DFT results

Task: estimate the PBE+D3 result for Al4SbAs3 (space group P-43m).
Answer: minimum optical phonon frequency ω_min at the Γ point (imaginary modes negative) 83.20 cm-1